With LAK, we obtain for Nb₂SnC MAX phase (r2SCAN structure) a G/A (ballistic) across (0001) of 0.448 ×10¹⁵ S/m², a G/A (ballistic) across (101̄0) of 0.710 ×10¹⁵ S/m², a G/A (ballistic) across (112̄0) of 0.695 ×10¹⁵ S/m² and a G/A (ballistic) across (101̄1) of 0.703 ×10¹⁵ S/m². With DFT-PBEsol, we obtain for LuGe₂ [#63] (remark: not checked against measurements) a G/A (ballistic) across (001) of 0.712 ×10¹⁵ S/m², a G/A (ballistic) across (100) of 0.584 ×10¹⁵ S/m², a G/A (ballistic) across (010) of 0.447 ×10¹⁵ S/m², a G/A (ballistic) across (110) of 0.578 ×10¹⁵ S/m², a G/A (ballistic) across (101) of 0.629 ×10¹⁵ S/m² and a G/A (ballistic) across (011) of 0.706 ×10¹⁵ S/m². Calculations on CoB [#62] (r2SCAN structure, axes b < c < a) with DFT-PBEsol (remark: it has a gap, or nearly one, in some functional, so may be no metal) yield a G/A (ballistic) across (111) of 0.0616 ×10¹⁵ S/m². With DFT-HSE06, we obtain for CsHg₂ [#74] (r2SCAN structure, axes a < b < c) a G/A (ballistic) across (111) of 0.266 ×10¹⁵ S/m².